Calculated properties

Crystal	System	Method	Remark	Thermodynamic threshold energy at 0 K [eV]
gas-phase dissociative ionization e⁻ + Al(acac)3 → Al(acac)2⁺ + acac + 2 e⁻	acac: acetylacetonato	PBE0-D3(BJ)//ωB97X-D3(BJ)	not checked against measurements	8.91
gas-phase dissociative ionization e⁻ + GaMe → Ga⁺ + CH3 + 2 e⁻	-	B2GP-PLYP-D3(BJ)//ωB97X-D3(BJ)	not checked against measurements	8.58